Computed values

When the (100) surface of orthorhombic ZrNiSi2 in Pmn21 (5.8 Å film) is calculated with GGA-PBE, the workfunction is 4.12 eV.
When WC-type TaN is calculated with AM05, the mean density of states in a window of roughly ±0.4 eV centred on EF is 0.059 states/eV per atom.